Simulation summary

According to Boltzmann equation in r²SCAN, kyanite (Al2SiO5) (P-1, #2) has an off-diagonal share of the lattice thermal conductivity at 600 K from r2SCAN Boltzmann transport of 13.84 %, a max/min LTC anisotropy at 600 K (DFT-r2SCAN + BTE) of 1.26, a lattice thermal conductivity along the least conductive direction at 600 K (BTE, r2SCAN) of 9.71 W m⁻¹ K⁻¹, an average frequency-normalised phonon linewidth at 600 K (Boltzmann transport, r2SCAN) of 1.89 % and a Tr(κ_L)/3 (r2SCAN, T = 600 K) of 10.7 W m⁻¹ K⁻¹.